[PBEsol] MgZr3Pt2PdAl2 in Amm2: density of states within about 0.2 eV of the Fermi level = 0.554 states/eV per atom, shear modulus (Hill average) = 42.52 GPa, Young's modulus (Hill average) = 116.2 GPa, Poisson's ratio (Hill average) = 0.366, longitudinal speed of sound in a polycrystal = 4.783 km/s, transverse speed of sound in a polycrystal = 2.198 km/s
[PBEsol] tetragonal Rh8Ir in I4/mmm: density of states within about 0.2 eV of the Fermi level = 1.188 states/eV per atom, shear modulus (Hill average) = 183.3 GPa, Young's modulus (Hill average) = 458.5 GPa, elastic constant C11 = 573.2 GPa, elastic constant C12 = 131.6 GPa, elastic constant C13 = 213.5 GPa
[r2SCAN+rVV10] IrCo2NiGa4 in R-3m: density of states within about 0.2 eV of the Fermi level = 0.247 states/eV per atom, spin polarisation near the Fermi level = 11.37 %, largest spin moment on one atom = 1.097 μB
[TASK] NiHfSc, (001) thin film, thickness ≈ 8 Å, indices referred to the ordered cell (remark: doubtful: the average over energy may be far from the value at the Fermi level itself, and can even change the other way): density of states within about 0.2 eV of the Fermi level = 0.803 states/eV per atom
[WC] monoclinic Hf2MgS4 in C2/m, (0 0 1) surface plane, 11.0 Å thick (remark: doubtful): density of states within about 0.2 eV of the Fermi level = 0.439 states/eV per atom
[HSE06] Heusler InCu2Y, (1 1 0) surface plane, 4.6 Å thick (remark: doubtful): density of states within about 0.2 eV of the Fermi level = 0.418 states/eV per atom
[HSE06] MgAu4CuAl2 in R-3m: density of states within about 0.2 eV of the Fermi level = 0.213 states/eV per atom
[PBEsol] rhombohedral Co8V5 in R-3m, (10-11) surface plane, 11.8 Å thick (remark: doubtful): density of states within about 0.2 eV of the Fermi level = 1.221 states/eV per atom, spin polarisation near the Fermi level = -19.77 %, largest spin moment on one atom = 1.176 μB